Computed values

Ni2ZnAl (Fm-3m), gap: HSE06, wavelength: 292, period: 80, width: 24, height: 120 by Meep, on r2SCAN -> extinction ratio of the wire grid at 292 nm 33.6 dB, wire-grid transmittance T at λ = 292 nm 64 %